CaAgGe$_{2}$ in Pnma, No. 62 / HSE06 / calculated band-gap energy 0.00 eV
ordered Cs$_{1.5}$Rb$_{0.5}$PtBi$_{2}$ in Amm2, No. 38 / evGW0@PBEsol / calculated band-gap energy 0.78 eV
Pd$_{5}$SnTe$_{2}$ in I4/mmm, No. 139, nanosheet, 2-layer slab / r2SCAN+D3(BJ) / calculated band-gap energy 0.00 eV
K$_{3}$H$_{2}$Cl in P-3m1, No. 164 / HISS / calculated band-gap energy 5.26 eV
Fe4Co in Fmmm, (001) surface, 9.9 Å film / HSE06 / calculated band-gap energy 0.00 eV
Cr$_{4}$Ni in Fmmm, No. 69 / HSE12 / calculated band-gap energy 0.00 eV
(001)-oriented PdAg$_{2}$ surface in I4/mmm, No. 139, 17.8-Å-thick slab / WC / calculated band-gap energy 0.00 eV
ThIrBi, (110)-oriented film, ca. 7 Å thick, outermost thorium exchanged for scandium / HSE06 / calculated band-gap energy 0.00 eV